* Ge(111), with one Cl on each top Ge atom, recoil ejection of GeCl from the surface, kick along the outward normal to the group GeCl as a whole, which has 3 Ge-Ge bonds to the surface and whose Ge lies 2.16 Å below the highest atom, 1.25 nm² cell at 0 K: DFT (r2SCAN) (remark: Bader's method divides the host's own bonds unreliably) Bader partial charge on the recoil germanium atom before it is kicked 0.49 e, mean partial charge from Bader analysis on the germanium attached to it before momentum transfer 0.00 e